Task: estimate the r2SCAN meta-GGA result for the Al<sub>Y</sub><sup>0</sup> defect in AlY (Pm-3m, no. 221) (32-atom supercell).
Answer: average DOS within approximately ±0.4 eV of the Fermi level 0.411 states/eV per atom

Task: estimate the DFT-LDA result for Mo<sub>3</sub>Nb<sub>2</sub>Ta (Pmma, no. 51).
Answer: average DOS within approximately ±0.4 eV of the Fermi level 0.749 states/eV per atom